First-principles data

PBEsol ΔSCF on r²SCAN+rVV10 geometries gives a surface Cu atom (bonded to H and O, and to Si of the adsorbate; 0.7 Å below the adsorbate-free surface's top heavy atom) beside reacted trisilylamine (split into H8NSi3 (on Cu and O) and H (on Cu)) on clean (111)-oriented Cu2O surface (coverage 0.81 per nm²) (remark: its lab check passed, but had no case like this; another termination may be more stable; the surface is metastable, as it has a lower form; other products may be lower; less sure for a transition metal in a compound) a Cu 2p3/2 core-level shift with respect to the substrate line of 0.59 eV.